First-principles data

VSi2, (0001) film, about 11 Å thick, with Nb for the outermost V by DFT (PBEsol) (remark: doubtful) => DOS near EF (about ±0.2 eV) 0.720 states/eV per atom
Sn2PbSi (P2_1/m, monoclinic) by DFT (r2SCAN) => shortest interatomic distance d_min 2.602 Å
LiNiO2 (I4_1/amd, tetragonal), (001)-oriented surface, thickness t = 6.3 Å by DFT (PBE) => surface energy σ 1.17 J m⁻²
Cd8Te6SeS (F-43m) by PET-OMAD-S (machine-learned potential) => polycrystalline shear modulus in the Voigt-Reuss-Hill approximation 12.64 GPa, E_VRH 34.50 GPa, Γ-point frequency of the computational cell's topmost phonon branch 231.8 cm⁻¹, mixing energy relative to Cd4Te3Se and Cd4Te3S in the P-43m structure 0.553 meV/atom, ν (Hill average) 0.365, speed of sound (longitudinal, polycrystalline) 3.222 km s⁻¹
ScInSiGeO7 (P1, triclinic) by DFT (LDA) (remark: doubtful: the cell and its end members may not have kept one structure) => mixing energy relative to ScInSi2O7 and ScInGe2O7 in the C2 structure 3.642 meV/atom
GeSi7 (R3m, rhombohedral), phosphorus dopant on a germanium site (PGe), sublattice concentration 1/4 by DFT (LDA) => substitution energy E_sub 0.10 eV
α-SnS (Pnma), sheet, 2 layers by rVV10 => IP 4.72 eV; vs expt.: SnS (Pnma): ionisation energy 4.71 eV (single crystal, 300 K, XPS)
NaYBi (I4/mmm, tetragonal) by PET-OMAD-S (machine-learned potential) => heat of formation -0.49 eV/atom
cassiterite (SnO2), neutral tin vacancy (VSn), 24-atom supercell, Sn-rich conditions by r2SCAN+rVV10 (remark: doubtful: it includes the strain energy of another functional's geometry) => energy of formation 13.66 eV
TiVO4 (Cmmm, orthorhombic), (010)-oriented surface, thickness t = 13.2 Å by DFT (PBEsol) => calculated band gap 0.00 eV
Si2GeSn (R3m, rhombohedral) by DFT (PBEsol) => a-axis length 4.085 Å, c 20.06 Å, crystal density 4.253 g cm⁻³, mean nearest-neighbour distance 2.457 Å, shortest distance between non-H atoms 2.406 Å
MgMnGe (P4/nmm, tetragonal), (100)-oriented surface, thickness t = 3.9 Å by DFT (PBE) => mean nearest-neighbour distance 2.541 Å, separation of the film's two opposite outermost atomic planes 2.284 Å, shortest interatomic distance d_min 2.447 Å
TaNb2CN2 (Immm, orthorhombic), neutral niobium vacancy (VNb), 30-atom supercell by DFT (PBE) (remark: doubtful: the cells may differ in a second way, such as a distortion that only some of them made, so their differences needn't come from the stated change) => DOS near EF (about ±0.4 eV) 0.374 states/eV per atom
W6MoN7 (Cm), neutral N vacancy (site 4 of 7), 42-atom cell by DFT (r2SCAN) => DOS near EF (about ±0.4 eV) 0.449 states/eV per atom
Ta3B2 (P4/mbm, tetragonal), (100)-oriented surface, thickness t = 12.4 Å by DFT (LDA) => work function 4.41 eV
NaLi5S6 (Amm2, orthorhombic) by DFT (PBEsol) => calculated band gap 0.00 eV
Ge7Si5 (Cm, monoclinic) by SCAN (remark: doubtful: it includes the strain energy of another functional's geometry) => heat of formation 0.03 eV/atom
HgTe, (110) film, about 7 Å thick, with Se for the outermost Te by DFT (LDA) => IP 5.60 eV
BeZn3S3Se (R3m) by PET-MAD-S 1.6 (machine-learned potential) => bulk elastic modulus 75 GPa
Al5GaN6 (P31m, trigonal), (10-10)-oriented surface, thickness t = 9.4 Å by DFT (PBEsol) => mean nearest-neighbour distance 1.849 Å, separation of the film's two opposite outermost atomic planes 7.918 Å, shortest interatomic distance d_min 1.789 Å
Mg2ZnCl6 (C2/m, monoclinic), 2D sheet, 2-layer slab by HSE06@PBE => IP 9.03 eV
rhombohedral BN, 2D sheet, 2-layer slab by DFT (r2SCAN) (remark: doubtful) => IP 6.11 eV
YLu3O6 (R3) by SevenNet-0 (machine-learned potential) => V/N 14.6 Å3/atom
W2MoS6 (Cm), sheet, 1 layer by DFT (LDA) => electron affinity 4.19 eV
SnGeSi4 (P3m1, trigonal) by DFT (r2SCAN) => calculated width of the largest electronic gap close to EF 0.352 eV, calculated energy gap between occupied and unoccupied states 0.352 eV
HfZrO4 (I4_1/a, tetragonal) by DFT (LDA) (remark: doubtful: it includes the strain energy of another functional's geometry) => heat of formation -3.93 eV/atom
Mg5S3Se2 (Cm, monoclinic) by hybrid DFT (HSE06) => calculated minimum direct energy gap 3.906 eV
Ga2TeSe (P3m1, trigonal) by MACE-MPA-0+D3(BJ) (machine-learned potential) => single-crystal elastic constant C44 13.27 GPa, ν (Hill average) 0.250
SnGe3Si2N8 (Imm2, orthorhombic), boron dopant on a silicon site (BSi), sublattice concentration 1/4 by r2SCAN0 => calculated energy gap between occupied and unoccupied states 0.000 eV, total magnetization of the cell 1 μ_B, maximum site-projected spin moment 0.423 μ_B
AlN (F-43m) by DFT (r2SCAN) => speed of sound (longitudinal, polycrystalline) 10.89 km s⁻¹, aggregate shear-wave velocity VS 6.366 km s⁻¹, Debye temperature ΘD from the average sound velocity 961.9 K; vs expt.: AlN (P63mc): longitudinal speed of sound 10400 m/s (single crystal, thickness extensional mode), transverse speed of sound 6280 m/s (ceramic); AlN (wurtzite, P63mc): Debye temperature 950 K (0 K, calorimetric)
MoSi3C4 (P3m1, trigonal), (11-20)-oriented surface, thickness t = 7.7 Å by DFT (PBEsol) => DOS near EF (about ±0.2 eV) 0.306 states/eV per atom
ZrSiS (P4/nmm, tetragonal), (100)-oriented surface, thickness t = 8.9 Å by PET-OMAD-S (machine-learned potential) => surface energy σ 1.76 J m⁻²